{"formula": "Sr2In3Bi2", "sg": "C2/m", "case": "(110) face, 9.5 Å film", "xc": "N12", "remark": "doubtful: it includes the strain energy of another functional's geometry", "γ_surf [J m-2]": 0.40}
{"formula": "Mn2Co2Ni2Au2N", "sg": "Fmmm", "xc": "DFT-LDA", "remark": "doubtful: it includes the strain energy of another functional's geometry", "mixing enthalpy with respect to I4/mmm Mn2Ni4Au2N and I4/mmm Mn2Co4Au2N [meV/atom]": 4.478}
{"formula": "Zr4AuGe", "sg": "P4/mcc", "case": "Bi dopant on a Ge site, 1 in 4", "xc": "DFT (PBEsol)", "electronic density of states near the Fermi level (within about 0.4 eV) [states/eV per atom]": 0.907}
{"formula": "AuSbS2", "sg": "P-1", "case": "neutral S monovacancy (site 1 of 2), 32-atom cell, from the pure elements", "xc": "r2SCAN+D3(BJ)-ATM", "formation energy [eV]": 1.66}
{"formula": "SrPt3Si2", "sg": "P63/mmc", "xc": "r2SCAN meta-GGA", "computed band gap [eV]": 0.00}
{"formula": "La2In", "sg": "Pnma", "case": "(001) face, 4.9 Å film", "xc": "HSE06 hybrid DFT", "remark": "doubtful: it includes the strain energy of another functional's geometry", "γ_surf [J m-2]": 0.92}
{"formula": "MoCo2Ni", "sg": "I-4m2", "xc": "r2SCAN meta-GGA", "electronic density of states near the Fermi level (within about 0.2 eV) [states/eV per atom]": 0.663, "average band velocity magnitude at EF [10⁵ m/s]": 2.975, "spin polarization near the Fermi level [%]": 21.07, "largest on-site spin moment [Bohr magnetons]": 1.552}
{"formula": "SrCuAs", "sg": "P63/mmc", "case": "(11-20) face, 6.3 Å film", "xc": "r2SCAN meta-GGA", "electron affinity χ [eV]": 3.36}
{"formula": "WMoS2Se2", "sg": "Pmn21", "case": "Ga dopant on a W site, 1 in 4", "xc": "DFT (PBEsol)", "remark": "doubtful: it includes the strain energy of another functional's geometry", "substitutional energy [eV]": 4.23}
{"formula": "PtNi2CuAl4", "sg": "P4mm", "case": "(110) face, 10.3 Å film", "xc": "r2SCAN meta-GGA", "⟨dNN⟩ [Å]": 2.485, "distance between the top and bottom atomic planes of the slab [Å]": 8.567, "closest atom–atom distance [Å]": 2.375}
{"formula": "V3AsN", "sg": "Cmcm", "case": "(110) face, 8.8 Å film", "xc": "r2SCAN meta-GGA", "electronic density of states near the Fermi level (within about 0.2 eV) [states/eV per atom]": 0.777}
{"formula": "La2TaN3O", "sg": "Immm", "xc": "r2SCAN meta-GGA", "unit-cell edge length a [Å]": 3.986, "b-axis length [Å]": 4.062, "unit cell dimension c [Å]": 12.84}
{"formula": "RhCo3Ni2Al6", "sg": "Fmmm", "case": "Fe dopant on a Ni site, 1 in 4", "xc": "r2SCAN meta-GGA", "remark": "doubtful", "electronic density of states near the Fermi level (within about 0.4 eV) [states/eV per atom]": 0.268, "spin polarization near the Fermi level [%]": 20.36, "total magnetization of the cell [Bohr magnetons]": 3.147, "largest on-site spin moment [Bohr magnetons]": 1.053}
{"formula": "CsYMnBr6", "sg": "P312", "case": "(11-20) face, 7.0 Å film", "xc": "r2SCAN+rVV10", "net magnetization [μ_B/atom]": 0.56}
{"formula": "IrGaO4", "sg": "I41md", "case": "C substituting for O (next to 2 Ga and 1 Ir), 12.5% C", "xc": "DFT-LDA", "electronic density of states near the Fermi level (within about 0.4 eV) [states/eV per atom]": 0.371}
{"formula": "ZrIn6", "sg": "Fm-3m", "case": "neutral In-on-Zr antisite, 28-atom cell", "xc": "DFT-LDA", "electronic density of states near the Fermi level (within about 0.4 eV) [states/eV per atom]": 0.484}
{"formula": "La2RhPtP2", "sg": "P3m1", "case": "neutral Rh vacancy, 54-atom cell, from the pure elements", "xc": "DFT (PBEsol)", "formation energy [eV]": 1.19}
{"formula": "Y2ScAlO6", "sg": "P21/c", "case": "(010) surface, 8.3 Å film", "xc": "HSE06 hybrid DFT", "computed Eg^dir [eV]": 4.851}
{"formula": "Li6Ce2BiAs3", "sg": "Cm", "xc": "DFT (PBEsol)", "atomic volume [Å3/atom]": 19.0}
{"formula": "Al2PBi", "sg": "I-42d", "case": "O dopant on a P site, 1 in 8", "xc": "r2SCAN+rVV10", "substitutional energy [eV]": -1.03}
{"formula": "Y5ScN6", "sg": "C2/m", "case": "(010) face, 5.1 Å film", "xc": "HSE06 hybrid DFT", "VBM depth below vacuum [eV]": 2.60}
{"formula": "In2SeS", "sg": "Imm2", "case": "sheet, 1 layer", "xc": "HSE06+D3(BJ)", "VBM depth below vacuum [eV]": 6.68}
{"formula": "In8P3As5", "sg": "P3m1", "case": "neutral As monovacancy (site 2 of 5), 48-atom cell", "xc": "DFT (PBEsol)", "remark": "doubtful", "total magnetization of the cell [Bohr magnetons]": 0.333, "largest on-site spin moment [Bohr magnetons]": 0.029}
{"formula": "Cs2PaF7", "sg": "C2/c", "case": "(001) face, 10.4 Å film", "xc": "DFT (PBEsol)", "computed band gap [eV]": 4.22}